Simulation summary

When Br_O in α-Al2O3 (R-3c) (charge +1, no free-carrier scattering, 1e20 defects/cm³, 300 K, relaxation-time approximation) is calculated with PBEsol (partly with r2SCAN force constants) + T-matrix and Boltzmann transport (remark: the same calculation in r2SCAN missed its lab check on dopants that give free carriers; the defect's scattering is probably a little low), the phonon frequency (below which 50% of the heat is carried) is 4.3 THz and the phonon mean free path (below which 50% of the heat is carried) is 42 nm.

We ran HSE06 on r2SCAN geometries on an O atom (bonded to 1 Ga and 2 Zn; to 1 In, 1 Ga and 1 Zn without the defect; 3.29 Å from the defect) at an O vacancy holding one H (charge -1; as H on metal; the missing O was bonded to 1 In, 1 Ga and 1 Zn; nearest metals In at 1.5 Å, Ga at 1.7 Å, Zn at 1.9 Å, Zn at 3.4 Å and Zn at 3.4 Å) in low-density amorphous InGaZnO4 (5.24 g/cm³) (remark: such values missed their lab check; a learned potential made the glass; metals trap two of the electrons, and in HSE06 such forms are almost never as stable as charge +1) and found that its quadrupole coupling C_Q of ¹⁷O is -4.45 MHz.

When bis(ethylcyclopentadienyl)ruthenium adsorbed on a full inhibitor layer of acetylacetone (enol) (bound by Hacac → C5H7O2* + ½ H2; 3.4 per nm²), less one molecule per cell, on clean TiN(100) surface (1.78 nm² cell, gas at 10 Pa) is calculated with transition-state theory on rev-vdW-DF2//r2SCAN+rVV10 (remark: not checked against measurements; its electronic state is in doubt; with estimated vibrations), the log10 of the equilibrium fractional coverage by the intact molecule, ignoring reactions (250 °C) is -10.0.

When polar orthorhombic (Pca21) HfO2 with Al on 6.25% of the cation sites, Ce on 3.12% of the cation sites and compensating vacancies on 1.56% of the O sites (stress-free, one quasi-random Hf29Al2CeO63 cell, single domain, axis 1 the long one and 3 along the polarization as counted from fluorite) is calculated with hybrid DFT (HSE06) (remark: not checked against measurements), the elastic constant C44 is 88 GPa, the elastic constant C55 is 63 GPa and the elastic constant C66 is 111 GPa.

We ran transition-state theory on rev-vdW-DF2//r2SCAN+rVV10 on the reaction Si2H6(g) → SiH3* + SiH3* (dissociative adsorption) at the two atoms of one dimer (bare Si and bare Si) on otherwise H-terminated Si(001)-(2×1) (2.36 nm² cell) (remark: r2SCAN+rVV10 missed its lab check on barriers) and found that its log10 of the rate constant of crossing the barrier in s⁻¹ (from the adsorbed state, 800 °C) is 10.7 and its log10 of the rate constant of crossing the barrier in s⁻¹ (from the adsorbed state, 1000 °C) is 11.1.

When Cu at the Σ11 STGB (boundary plane (113), tilt axis [1-10]) in fcc Ir (substituting for Ir, 2.72 solute atoms per nm²) is calculated with PBEsol + spin-orbit coupling + Landauer transport (remark: the same calculation in r2SCAN missed its lab check on pure metals' clean boundaries; may not be converged), the specific resistance added to the clean boundary's is 0.128 fΩ m², the specific resistance is 0.457 fΩ m², the mean electron reflection probability is 46.9 % and the Landauer conductance per area is 1.028 ×10¹⁵ S/m².

We ran ωB97X-D3(BJ) on an intermediate of the gas-phase silylation Ir(C2H4)2Cp + SiH4 → Ir(C2H4)2(SiH3) + CpH (singlet, whose only reacting bonds are the old Ir-C and the new Ir-Si) and found that its Ir-C distance (bond that the reaction breaks) is 2.20 Å, its Ir-C Mayer bond order (bond that the reaction breaks) is 1.20, its H-Si distance (bond that the reaction breaks) is 2.35 Å, its H-Si Mayer bond order (bond that the reaction breaks) is 0.13, its Ir-Si distance (bond that the reaction forms) is 2.33 Å and its Ir-Si Mayer bond order (bond that the reaction forms) is 0.97.

When the reaction [C2H3O2]* + Zr(NMe2)4 → NMe2* + [C2H3O2]Zr(NMe2)3* (Zr(NMe2)4 = tetrakis(dimethylamido)zirconium) at a full inhibitor layer of acetic acid (bound by AcOH + OH* → C2H3O2* + H2O; 4.5 per nm²), less one molecule per cell, on hydroxylated monoclinic ZrO2(-111), with 4.5 bridging OH per nm² (1.33 nm² cell, gas at 10 Pa) is calculated with transition-state theory on rev-vdW-DF2//r2SCAN+rVV10 (remark: not checked against measurements; from a constrained structure, not a true saddle; in the adsorbed product the ligand only bridges to the surface; the constraint may raise the top; the product can fall back, so it assumes a further step that takes 1 s; with estimated vibrations), the log10 of the net rate per site in s⁻¹, ignoring competing reactions (150 °C) is -18.7, the log10 of the net rate per site in s⁻¹, ignoring competing reactions (250 °C) is -19.2 and the log10 of the net rate per site in s⁻¹, ignoring competing reactions (350 °C) is -19.5.